Crystal & Symmetry & Functional & Magnetic moment [μB/atom] \\
\hline
CuTi4AlSe8 & F-43m & HSE06 & 0.28 \\